In4Sb3I3 [P2/m] ((001) biaxial strain, ε_∥ = -2.25%, ε_⊥ = 0) was studied in r²SCAN, where its density of states at the Fermi level equals 0.272 states/eV per atom.
Within r²SCAN, GdMn2Sb2 [P-3m1] (pressurized to 6 GPa) is found to have a density of states at the Fermi level of 1.112 states/eV per atom, a spin polarisation near the Fermi level of -72.74 % and a largest spin moment on one atom of 6.876 μB.
Within GGA-PBE, a 2D sheet of CuZn2I6 (remark: doubtful) is found to have a density of states at the Fermi level of 0.359 states/eV per atom, a spin polarisation near the Fermi level of -2.00 % and a largest spin moment on one atom of 0.146 μB.
Pb2CGe [R3m] was studied in GGA-PBE, where its density of states at the Fermi level equals 0.254 states/eV per atom and its mean Fermi velocity equals 8.111 10⁵ m/s.
W2AlNi [Pmm2] (pressurized to 8 GPa) was studied in DFT-LDA, where its density of states at the Fermi level equals 0.958 states/eV per atom and its mean Fermi velocity equals 2.655 10⁵ m/s.
PtSi (platinum monosilicide) [Pmmn] (at the lattice parameters of NiSi) was studied in GGA-PBE, where its density of states at the Fermi level equals 0.079 states/eV per atom.
Cu5CoSn2 [Pmm2] (pressurized to 2.5 GPa) was studied in GGA-PBE, where its density of states at the Fermi level equals 0.539 states/eV per atom.
Within r²SCAN, Cu3Au-type Pt3Pb is found to have a density of states at the Fermi level of 0.294 states/eV per atom and a mean Fermi velocity of 2.885 10⁵ m/s.
MnCoNi6 [P4/mmm] (ε_biax = -0.8% in the (001) plane) was studied in AM05, where its density of states at the Fermi level equals 1.191 states/eV per atom, its spin polarisation near the Fermi level equals -62.72 % and its largest spin moment on one atom equals 3.041 μB.
Within GGA-PBE, A15 vanadium-gallium is found to have a density of states at the Fermi level of 2.156 states/eV per atom.
Si4Ge3C [P-43m] (-1.5% uniaxial strain along [111], other dimensions held) was studied in MS2, where its density of states at the Fermi level equals 0.028 states/eV per atom.
Within PBE+D3(BJ), Cu2Ga2SSe3 [P3m1] (remark: doubtful) is found to have a density of states at the Fermi level of 0.523 states/eV per atom.
Ti2CN [P4/mmm] (+2% uniaxial strain along [100], other dimensions held) was studied in GGA-PBE, where its density of states at the Fermi level equals 0.329 states/eV per atom, its mean Fermi velocity equals 5.832 10⁵ m/s, its energy relative to the unstrained cell equals 6.238 meV/atom and its uniaxial stress, positive in tension equals 9.805 GPa.
When unstrained Mn4N (Pm-3m) is measured, the ordered moment is 3.8 μB (for Mn, 1a site). Mn4N (tetramanganese nitride) [Pm-3m] (ε_biax = -1.2% in the (111) plane) was studied in GGA-PBE (remark: doubtful), where its density of states at the Fermi level equals 0.996 states/eV per atom, its spin polarisation near the Fermi level equals 63.34 % and its largest spin moment on one atom equals 3.050 μB.
Within PW91, Ba2TiNbSe6 [P-3m1] is found to have a density of states at the Fermi level of 0.134 states/eV per atom.
Within GGA-PBE, Mn3Pt [P63/mmc] (+4.5% uniaxial strain along [1-100]) is found to have a density of states at the Fermi level of 0.521 states/eV per atom.
BiI (bismuth(I) iodide) [F-43m] was studied in AM05, where its density of states at the Fermi level equals 1.345 states/eV per atom and its mean Fermi velocity equals 3.456 10⁵ m/s.
When ZrC (Fm-3m) is measured, the shear modulus is 173 GPa (298 K). When ZrC (cubic, Fm-3m) is measured, the Young's modulus is 410 GPa. ZrC (zirconium(IV) carbide) [P63/mmc] was studied in RPBE, where its density of states at the Fermi level equals 0.151 states/eV per atom, its mean Fermi velocity equals 7.097 10⁵ m/s, its shear modulus (Hill average) equals 130.6 GPa, its Young's modulus (Hill average) equals 324.8 GPa and its energy relative to the rocksalt structure equals 173.2 meV/atom.
B1 zirconium(III) nitride (uniaxial strain ∥ [001]: +1%) was studied in PW91, where its density of states at the Fermi level equals 0.342 states/eV per atom, its mean Fermi velocity equals 10.07 10⁵ m/s, its energy relative to the unstrained cell equals 1.756 meV/atom and its uniaxial stress, positive in tension equals 4.750 GPa.
Within GGA-PBEsol, MnCo [P4/mmm] (-3% biaxial strain in the (110) plane, other dimensions held) is found to have a density of states at the Fermi level of 1.147 states/eV per atom, a mean Fermi velocity of 3.480 10⁵ m/s, a spin polarisation near the Fermi level of 17.82 %, a largest spin moment on one atom of 0.637 μB, an energy relative to the unstrained cell of 40.74 meV/atom and a mean in-plane stress, positive in tension of -23.23 GPa.
As measured, MnTe (NiAs type, P63/mmc) has an ordered moment of 5 μB (for Mn). MnTe (manganese monotelluride) [Fm-3m] was studied in GGA-PBE (remark: not the ground state), where its density of states at the Fermi level equals 0.754 states/eV per atom, its mean Fermi velocity equals 5.225 10⁵ m/s, its spin polarisation near the Fermi level equals -34.93 % and its largest spin moment on one atom equals 4.007 μB.
Mg2LiNi3In2 [P-4m2] was studied in GGA-PBE, where its density of states at the Fermi level equals 0.488 states/eV per atom.
Within LDA (VWN), Ni4SiGe3 [R3] is found to have a density of states at the Fermi level of 0.324 states/eV per atom.
Ta2MoGa [Fm-3m] was studied in DFT-LDA, where its density of states at the Fermi level equals 1.312 states/eV per atom and its mean Fermi velocity equals 2.848 10⁵ m/s.
Within r²SCAN, fluorite-type CoSi2 [Fm-3m] is found to have a density of states at the Fermi level of 0.321 states/eV per atom and a mean Fermi velocity of 7.958 10⁵ m/s.
Within GGA-PBEsol, TaMo [Cmmm] is found to have a density of states at the Fermi level of 0.653 states/eV per atom, a mean Fermi velocity of 7.014 10⁵ m/s, a shear modulus (Hill average) of 86.21 GPa, a Young's modulus (Hill average) of 231.6 GPa, a Poisson's ratio (Hill average) of 0.343 and a longitudinal speed of sound in a polycrystal of 5.066 km/s.
TiMoAl6 [P4/mmm] (+2% uniaxial strain along [001], other dimensions held) was studied in GGA-PBE, where its density of states at the Fermi level equals 0.368 states/eV per atom, its energy relative to the unstrained cell equals 4.503 meV/atom and its uniaxial stress, positive in tension equals 4.698 GPa.
Within GGA-PBEsol, delta′-niobium(III) nitride [P63/mmc] (starting prototype: NiAs) is found to have a density of states at the Fermi level of 0.315 states/eV per atom and a mean Fermi velocity of 4.354 10⁵ m/s.
Within r2SCAN+rVV10, PtNi3 [Pm-3m] (at the lattice parameters of MnNi3) is found to have a density of states at the Fermi level of 1.258 states/eV per atom, a spin polarisation near the Fermi level of -78.23 % and a largest spin moment on one atom of 0.773 μB.
NbC (columbium carbide) [Fm-3m] (at the lattice parameters of ZrC) was studied in GGA-PBE, where its density of states at the Fermi level equals 0.454 states/eV per atom and its mean Fermi velocity equals 6.943 10⁵ m/s.
Within WC, Hf2Si2Ge3C [Fmm2] is found to have a density of states at the Fermi level of 0.457 states/eV per atom.
Nb3CrN4 [Imm2] was studied in r²SCAN, where its density of states at the Fermi level equals 0.352 states/eV per atom.